Q: What does r2SCAN give for TiNbC in Cm (remark: doubtful: the cells may differ in a second way, such as a distortion that only some of them made, so their differences needn't come from the stated change)?
A: The highest phonon frequency at q = 0 for the cell used in the calculation is 654.6 cm-1.

Task: estimate the HSE06 result for WCo2Cu in I4/mmm (remark: doubtful: a missing or small moment may come from starting with too little spin, or none).
Answer: heat of formation 0.48 eV atom⁻¹